DFT results

1. Li<sub>2</sub>RhIn (F-43m): DFT (PBEsol) elastic constant C<sub>44</sub> 50.14 GPa, Poisson's ratio (Voigt–Reuss–Hill average) 0.346
2. ordered Na<sub>1.75</sub>Li<sub>0.25</sub>Se (P-43m): DFT (PBEsol) (remark: doubtful) hole conductivity effective mass (directional harmonic mean) 0.728 m0